Calculated properties

| formula | system | method | mean atomic volume [Å³/atom] |
|---|---|---|---|
| perovskite CaCsF3 | (001) plane strained biaxially by -2% | DFT-LDA | 16.9 |